Computed values

r2SCAN predicts that CrB-type SiY has an Y-projected mean phonon frequency of 150 cm⁻¹ and a Si-projected mean phonon frequency of 266 cm⁻¹.

r2SCAN predicts that TaW7 (space group Im-3m) has a Ta-projected mean phonon frequency of 171 cm⁻¹ and a W-projected mean phonon frequency of 164 cm⁻¹.

r2SCAN predicts that B2CuO6Pb2 (space group P2_1/c) has a Pb-projected mean phonon frequency of 78 cm⁻¹, a Cu-projected mean phonon frequency of 216 cm⁻¹, a B-projected mean phonon frequency of 876 cm⁻¹ and an O-projected mean phonon frequency of 460 cm⁻¹.

r2SCAN gives TaRhSn (space group F-43m) a Ta-projected mean phonon frequency of 136 cm⁻¹, a Rh-projected mean phonon frequency of 190 cm⁻¹ and a Sn-projected mean phonon frequency of 159 cm⁻¹.

r2SCAN predicts that AuGeP (space group C2) has an Au-projected mean phonon frequency of 108 cm⁻¹, a Ge-projected mean phonon frequency of 195 cm⁻¹ and a P-projected mean phonon frequency of 328 cm⁻¹.

r2SCAN+U gives Ba3CrO9Zr2 (space group C2/m) a Ba-projected mean phonon frequency of 109 cm⁻¹, a Cr-projected mean phonon frequency of 302 cm⁻¹, a Zr-projected mean phonon frequency of 229 cm⁻¹ and an O-projected mean phonon frequency of 377 cm⁻¹.

r2SCAN gives ErH3O3 (space group P6_3/m) an Er-projected mean phonon frequency of 132 cm⁻¹, an O-projected mean phonon frequency of 408 cm⁻¹ and a H-projected mean phonon frequency of 1623 cm⁻¹.

r2SCAN gives Mg6S5Se (space group C2/m) a Mg-projected mean phonon frequency of 219 cm⁻¹, a Se-projected mean phonon frequency of 147 cm⁻¹ and a S-projected mean phonon frequency of 227 cm⁻¹.

r2SCAN+rVV10 gives Cl6Cs2HgPd (space group I4/mmm) a Cs-projected mean phonon frequency of 48 cm⁻¹, a Hg-projected mean phonon frequency of 77 cm⁻¹, a Pd-projected mean phonon frequency of 152 cm⁻¹ and a Cl-projected mean phonon frequency of 154 cm⁻¹.

r2SCAN gives BaCaO6SeSr (space group F-43m) a Ba-projected mean phonon frequency of 117 cm⁻¹, a Sr-projected mean phonon frequency of 99 cm⁻¹, a Ca-projected mean phonon frequency of 271 cm⁻¹, a Se-projected mean phonon frequency of 329 cm⁻¹ and an O-projected mean phonon frequency of 415 cm⁻¹.

r2SCAN predicts that ordered Ba0.5Ca0.5F (space group R-3m) has an arithmetic mean of the phonon frequencies of 169 cm⁻¹, a Debye temperature θ_D from the average phonon frequency of 325 K, a largest phonon DOS gap of 12 cm⁻¹, a ZPVE of 31.5 meV atom⁻¹ and a constant-volume specific heat capacity at 298 K of 0.434 J/(g K).

r2SCAN gives B4Co4Y (space group P4_2/nmc) an Y-projected mean phonon frequency of 177 cm⁻¹, a Co-projected mean phonon frequency of 238 cm⁻¹ and a B-projected mean phonon frequency of 515 cm⁻¹.

r2SCAN gives half-Heusler BiPdSc a Sc-projected mean phonon frequency of 188 cm⁻¹, a Pd-projected mean phonon frequency of 128 cm⁻¹ and a Bi-projected mean phonon frequency of 99 cm⁻¹.

r2SCAN gives Ge6Ir7Sc4 (space group Im-3m) a Sc-projected mean phonon frequency of 181 cm⁻¹, an Ir-projected mean phonon frequency of 130 cm⁻¹ and a Ge-projected mean phonon frequency of 206 cm⁻¹.

r2SCAN+U predicts that CaNiSi2O6 (space group C2/c) has a Ca-projected mean phonon frequency of 215 cm⁻¹, a Ni-projected mean phonon frequency of 225 cm⁻¹, a Si-projected mean phonon frequency of 586 cm⁻¹ and an O-projected mean phonon frequency of 511 cm⁻¹.

r2SCAN gives half-Heusler HfRhSb a Hf-projected mean phonon frequency of 129 cm⁻¹, a Rh-projected mean phonon frequency of 173 cm⁻¹ and a Sb-projected mean phonon frequency of 155 cm⁻¹.